Fe5Ga4Si [P4/mmm] by PET-OMat-S (machine-learned potential) → bulk modulus B_0 175 GPa
AgCu2 [Cmcm] by PBEsol → bulk modulus B_0 143 GPa